Relaxed structures from a DFT study of Cd on Ga's site next to N on P's site in GaP (F-43m)

They can include metastable forms, forms that only their symmetry keeps from distorting, and reference structures, such as a clean host or a free molecule. Many lattices were held, and may come from another functional. Learned potentials proposed many of the starting structures, and made any amorphous part.

A supercell with the defect (1 Cd, 107 Ga, 1 N and 107 P atoms, charge -1), relaxed in r2SCAN:
216
Lattice="0 0 16.3558 0 16.3559 0 -16.3559 0 0" pbc="T T T"
Ga -5.432 0.002 -0.001
Ga -13.646 2.709 0.022
Ga -8.173 2.722 0.003
Ga -0.002 5.441 0.003
Ga -10.9 5.456 0.005
Ga -5.459 5.457 0.001
Ga -13.634 8.183 0.003
Ga -8.169 8.187 0.004
Ga -2.721 8.18 0.005
Ga -16.354 10.923 -0.001
Ga -10.898 10.897 0.001
Ga -5.427 10.929 0.007
Ga -8.176 13.635 0.005
Ga -10.915 16.354 0.002
Ga -2.584 13.772 0.23
Cd -0.179 16.18 0.175
P -4.012 1.29 1.363
P -14.97 1.386 1.415
P -9.542 1.36 1.363
P -12.263 4.093 1.36
P -6.789 4.063 1.368
P -1.361 4.073 1.362
P -14.995 6.814 1.363
P -9.533 6.823 1.367
P -4.088 6.814 1.365
P -12.293 9.567 1.368
P -6.801 9.555 1.364
P -1.364 9.55 1.365
P -15.066 12.344 1.362
P -9.542 12.268 1.364
P -4.063 12.293 1.377
P -12.283 14.995 1.361
P -6.806 14.992 1.365
N -1.511 14.844 1.511
Ga -0.229 13.773 2.583
Ga -2.584 16.126 2.583
Ga -13.632 0.027 2.736
Ga -16.329 2.724 2.737
Ga -10.907 2.724 2.725
Ga -5.399 2.673 2.714
Ga -13.632 5.449 2.725
Ga -8.166 5.439 2.723
Ga -2.716 5.442 2.716
Ga -10.917 8.19 2.723
Ga -5.451 8.177 2.726
Ga -0.005 8.18 2.722
Ga -8.179 10.905 2.726
Ga -2.737 10.903 2.738
Ga -13.683 10.957 2.713
Ga -10.914 13.64 2.716
Ga -5.452 13.618 2.738
Ga -8.176 16.351 2.722
P -1.362 1.29 4.012
P -15.066 14.994 4.012
P -12.251 1.361 4.108
P -6.804 1.355 4.081
P -14.994 4.105 4.108
P -9.538 4.086 4.087
P -4.079 4.075 4.079
P -12.269 6.818 4.087
P -6.813 6.81 4.088
P -1.364 6.814 4.088
P -9.546 9.544 4.088
P -4.095 9.534 4.096
P -15 9.552 4.081
P -12.281 12.277 4.079
P -6.822 12.26 4.096
P -1.376 12.293 4.063
P -9.542 14.992 4.088
P -4.063 14.979 4.063
Ga 0.001 0.002 5.432
Ga -8.17 2.721 5.445
Ga -2.713 2.673 5.399
Ga -5.444 5.441 5.444
Ga -10.904 5.452 5.449
Ga -13.635 8.186 5.445
Ga -8.18 8.176 5.45
Ga -10.915 10.912 5.444
Ga -0.008 10.929 5.427
Ga -13.683 13.643 5.399
Ga -5.427 16.349 5.427
Ga -10.899 -0.001 5.459
Ga -13.629 2.727 5.452
Ga -0.001 5.457 5.459
Ga -2.726 8.176 5.451
Ga -5.455 10.901 5.455
Ga -8.179 13.63 5.451
Ga -2.737 13.618 5.453
P -14.996 1.36 6.809
P -9.533 1.361 6.816
P -4.081 1.355 6.804
P -12.265 4.091 6.816
P -6.811 4.086 6.812
P -1.368 4.063 6.789
P -14.995 6.823 6.816
P -9.541 6.814 6.815
P -4.087 6.81 6.813
P -12.27 9.544 6.812
P -6.818 9.538 6.819
P -1.364 9.555 6.801
P -15 12.275 6.804
P -9.546 12.268 6.813
P -4.096 12.26 6.823
P -12.293 14.988 6.789
P -6.801 14.992 6.801
P -1.364 14.991 6.806
Ga -10.903 2.724 8.178
Ga -5.445 2.721 8.171
Ga -0.002 2.722 8.174
Ga -2.723 5.439 8.167
Ga -13.631 5.453 8.177
Ga -8.176 5.45 8.177
Ga -10.905 8.179 8.177
Ga -5.449 8.176 8.18
Ga -0.004 8.187 8.169
Ga -13.635 10.911 8.17
Ga -8.18 10.907 8.18
Ga -2.726 10.905 8.18
Ga -10.917 13.633 8.166
Ga -5.451 13.63 8.18
Ga -0.005 13.634 8.176
Ga -13.634 16.353 8.173
Ga -8.169 16.352 8.169
Ga -2.721 16.351 8.176
P -12.267 1.36 9.538
P -6.816 1.361 9.533
P -1.362 1.36 9.542
P -14.995 4.088 9.539
P -9.54 4.089 9.541
P -4.087 4.086 9.538
P -12.267 6.815 9.541
P -6.814 6.814 9.542
P -1.367 6.822 9.534
P -14.995 9.539 9.533
P -9.541 9.542 9.542
P -4.087 9.543 9.546
P -12.269 12.269 9.538
P -6.813 12.268 9.546
P -1.364 12.268 9.542
P -14.995 14.993 9.542
P -9.533 14.989 9.533
P -4.088 14.991 9.542
Ga -5.459 -0.001 10.899
Ga -13.636 2.719 10.909
Ga -8.177 2.724 10.903
Ga -2.725 2.724 10.908
Ga -10.905 5.451 10.905
Ga -5.448 5.452 10.904
Ga -0.004 5.456 10.9
Ga -13.631 8.178 10.903
Ga -8.176 8.179 10.906
Ga -2.723 8.19 10.917
Ga -10.904 10.907 10.904
Ga -5.444 10.912 10.915
Ga -0.001 10.897 10.899
Ga -13.632 13.631 10.907
Ga -8.166 13.633 10.917
Ga -2.716 13.64 10.914
Ga -10.9 16.352 10.9
Ga -0.002 16.353 10.915
P -14.995 1.36 12.276
P -9.538 1.36 12.268
P -4.108 1.361 12.251
P -12.268 4.088 12.268
P -6.816 4.091 12.266
P -1.36 4.092 12.264
P -14.995 6.817 12.268
P -9.54 6.815 12.267
P -4.087 6.818 12.27
P -12.265 9.54 12.265
P -6.811 9.544 12.27
P -1.368 9.567 12.293
P -14.994 12.247 12.251
P -9.538 12.269 12.27
P -4.078 12.277 12.281
P -12.263 14.996 12.263
P -6.789 14.988 12.293
P -1.361 14.995 12.283
Ga -2.736 0.026 13.632
Ga -10.909 2.719 13.637
Ga -5.451 2.727 13.629
Ga -0.02 2.71 13.646
Ga -13.637 5.447 13.637
Ga -2.725 5.448 13.632
Ga -8.177 5.453 13.632
Ga -10.903 8.178 13.632
Ga -5.445 8.185 13.635
Ga -0.002 8.182 13.634
Ga -13.628 10.904 13.629
Ga -8.17 10.911 13.635
Ga -16.329 13.619 13.632
Ga -10.907 13.631 13.632
Ga -13.646 16.334 13.646
Ga -8.173 16.353 13.634
Ga -2.713 10.957 13.683
Ga -5.399 13.642 13.683
P -12.276 1.361 14.995
P -6.809 1.36 14.996
P -1.416 1.387 14.969
P -14.995 4.08 14.996
P -9.538 4.088 14.996
P -4.108 4.105 14.995
P -12.267 6.818 14.996
P -6.816 6.823 14.995
P -1.362 6.814 14.996
P -14.996 9.547 14.996
P -9.533 9.54 14.995
P -4.081 9.552 15.001
P -12.251 12.248 14.995
P -6.804 12.275 15.001
P -14.97 14.94 14.97
P -9.542 14.993 14.995
P -1.362 12.344 15.066
P -4.012 14.994 15.066
Ga -2.736 2.724 16.33
Ga -13.632 13.62 16.329
